Calculations on MgGe2Br6 (Pa-3) with hybrid DFT (HSE06) yield a wavenumber of the most intense Raman band calculated with HSE06 of 232 cm⁻¹, a HSE06-calculated scattering efficiency S of the strongest Raman band above 50 cm⁻¹ of 183.5 10⁻⁹ per cm and steradian, a total Raman scattering efficiency above 50 cm⁻¹ (HSE06, LO modes excluded) of 620.3 10⁻⁹ per cm and steradian, a strongest-peak-to-total Raman area ratio A_peak/A_total (HSE06) of 30 % and a frequency of the highest optical mode at Γ calculated with the HSE06 hybrid functional, neglecting LO–TO splitting of 249 cm⁻¹.
With HSE06+D3, we obtain for InSbS3 (Pnma) a wavenumber of the most intense Raman band calculated with HSE06 of 301 cm⁻¹, a HSE06-calculated scattering efficiency S of the strongest Raman band above 50 cm⁻¹ of 5502.7 10⁻⁹ per cm and steradian, a total Raman scattering efficiency above 50 cm⁻¹ (HSE06, LO modes excluded) of 24467.9 10⁻⁹ per cm and steradian, a strongest-peak-to-total Raman area ratio A_peak/A_total (HSE06) of 22 % and a frequency of the highest optical mode at Γ calculated with the HSE06 hybrid functional, neglecting LO–TO splitting of 341 cm⁻¹.
With hybrid DFT (HSE06), we obtain for CaAl2O4 (P21/m) (remark: with a line 75% as strong at 253 cm⁻¹) a wavenumber of the most intense Raman band calculated with HSE06 of 449 cm⁻¹.
With hybrid DFT (HSE06), we obtain for TeO2 (P212121) (remark: with a line 67% as strong at 419 cm⁻¹) a wavenumber of the most intense Raman band calculated with HSE06 of 691 cm⁻¹.
With hybrid DFT (HSE06), we obtain for Ag2NiSnO4 (P2/m) (remark: with a line 65% as strong at 519 cm⁻¹) a wavenumber of the most intense Raman band calculated with HSE06 of 498 cm⁻¹.
Calculations on potassium superoxide (C2/c) with HSE06+D3 (remark: with a line 96% as strong at 152 cm⁻¹) yield a wavenumber of the most intense Raman band calculated with HSE06 of 111 cm⁻¹.
With hybrid DFT (HSE06), we obtain for Sr4La4Al6WSiO24 (R3) a wavenumber of the most intense Raman band calculated with HSE06 of 931 cm⁻¹, a HSE06-calculated scattering efficiency S of the strongest Raman band above 50 cm⁻¹ of 203.5 10⁻⁹ per cm and steradian, a total Raman scattering efficiency above 50 cm⁻¹ (HSE06, LO modes excluded) of 394.5 10⁻⁹ per cm and steradian, a strongest-peak-to-total Raman area ratio A_peak/A_total (HSE06) of 52 % and a frequency of the highest optical mode at Γ calculated with the HSE06 hybrid functional, neglecting LO–TO splitting of 931 cm⁻¹.
With hybrid DFT (HSE06), we obtain for BaZn(CO3)2 (R-3c) (remark: with a line 88% as strong at 251 cm⁻¹) a wavenumber of the most intense Raman band calculated with HSE06 of 115 cm⁻¹.
Calculations on SrHfO3 (Pnma) with hybrid DFT (HSE06) (remark: with a line 99% as strong at 421 cm⁻¹) yield a wavenumber of the most intense Raman band calculated with HSE06 of 142 cm⁻¹.
With hybrid DFT (HSE06), we obtain for delafossite copper indium oxide (R-3m) (remark: with a line 67% as strong at 675 cm⁻¹) a wavenumber of the most intense Raman band calculated with HSE06 of 343 cm⁻¹.